r2SCAN+rVV10//rev-vdW-DF2 run on reaction Ru(dmpd)2* → Ru(dmpd)* + dmpd* on Ru(10-11), dmpd: 2,4-dimethylpentadienyl (remark: the same calculation in rev-vdW-DF2 missed its lab check; the path may rise further; only an estimate, as no saddle converged) finished: E_a from the adsorbed reactant = 0.12 eV, transition-state level on the energy profile, with the gas-phase reactant as zero = -2.21 eV
rev-vdW-DF2 run on ligand dissociation Rh(CF3C(O)CC(CF3)O)(CO)2* → Rh(CO)2* + CF3C(O)CC(CF3)O* on the (211) facet of Rh (remark: this method missed its lab check; the barrier may be too low, as DFT didn't follow the whole path) finished: E_a from the adsorbed reactant = 0.77 eV
r2SCAN+rVV10//rev-vdW-DF2 run on O2* → 2 O* on Ir(100) (remark: the same calculation in rev-vdW-DF2 missed its lab check; it probably has a faster way to split) finished: E_a from the adsorbed reactant = 0.14 eV, transition-state level on the energy profile, with the gas-phase reactant as zero = -1.80 eV
rev-vdW-DF2 run on reaction AlCpI2* → AlCpI* + I* on Al-terminated NiAl(100) (remark: this method missed its lab check; an adsorbate's ring lies on the surface, and has nearly left its metal) finished: E_a from the adsorbed reactant = 0.10 eV